1. wurtzite Al0.67Sc0.33N(0001) film sandwiched between two Pt(111) electrodes under short-circuit boundary conditions, 8 cation planes thick, ordered alloy with zigzag chains of the rarer cation, fcc Pt strained to fit the film, abrupt single-domain model, with Ru in place of the metal of the electrode's first plane at its top interface: r2SCAN+rVV10 (remark: not checked against measurements; an electrode reconstructed) difference in electron barrier height averaged over both contacts (upward minus downward polarisation) -0.10 eV, up-polarity energy with respect to down polarity 1.39 J/m^2, top-electrode voltage at which both polarization states are equally stable (to first order) -0.64 V
2. a shorted capacitor of polar (Pca21) Hf0.5Zr0.5O2 (001) between Ti-ended TiN(111) electrodes, 8 cation planes thick, ordered alloy, rock-salt TiN strained to fit the film, abrupt single-domain model, polarization counted from cubic fluorite, with 1/2 O added for each outermost cation at its top interface: TASK on r2SCAN+rVV10 geometries (remark: not checked against measurements; electrons in the film probably pin an interface's barrier) difference in electron barrier height averaged over both contacts (upward minus downward polarisation) 0.12 eV
3. a shorted capacitor of wurtzite AlN (0001) between Ru(0001) electrodes, 8 cation planes thick, hcp Ru strained to fit the film, abrupt single-domain model, with 1/3 H added for each outermost cation at its top interface: r2SCAN+rVV10 (remark: not checked against measurements; sensitive to the k-mesh) difference in electron barrier height averaged over both contacts (upward minus downward polarisation) -0.10 eV
4. tetragonal BaTiO3(001) thin film (space group P4mm) with platinum (001) top and bottom electrodes shorted together, BaO-terminated, 17 cation planes thick, fcc Pt electrodes lattice-matched to the film, sharp monodomain model, top interface's terminal cations fully replaced by Pb: PBEsol on r2SCAN+rVV10 geometries (remark: not checked against measurements) difference in electron barrier height averaged over both contacts (upward minus downward polarisation) -0.34 eV, up-polarity energy with respect to down polarity 0.34 J/m^2